At the PET-OMAD-S (machine-learned potential) level, a (110)-oriented surface of monoclinic In₂Ge₂O₇ (10.6 Å thick layer) shows an E_surf of 0.94 J/m².

According to r²SCAN+SOC, a (100)-oriented surface of orthorhombic La4 N2 Se3 (Pnnm) (10.8 Å thick layer) (remark: doubtful: it includes the strain energy of another functional's geometry) has an E_surf of 0.93 J/m².